crystal & symmetry & case & functional & result \\
\hline
9R-BaGeO3 & R-3m & - & PBEsol & harmonic mean of the directional hole effective masses 1.733 m_e; shear modulus (VRH average) 69.71 GPa; Hill-averaged Young's modulus 175.9 GPa; elastic stiffness constant C$_{11}$ 225.5 GPa; elastic stiffness constant C$_{12}$ 76.80 GPa \\
Cr2Ir3Cu & P4/mmm & - & PBEsol & volume per atom 12.8 Å³/atom \\
tetragonal FeNiCu$_2$ & I-4m2 & using the FePtCu$_2$ cell parameters & LDA & net magnetic moment μ 0.87 μB/atom \\
rhombohedral TaZrW$_2$C$_3$ & R3m & - & PET-OMat-S (machine-learned potential) & elastic stiffness constant C$_{44}$ 56.87 GPa; Voigt-Reuss-Hill Poisson ratio ν$_{VRH}$ 0.353; longitudinal wave velocity of the polycrystalline aggregate 5.335 km/s; polycrystalline transverse sound velocity 2.544 km/s; Debye temperature (elastic) 368.1 K \\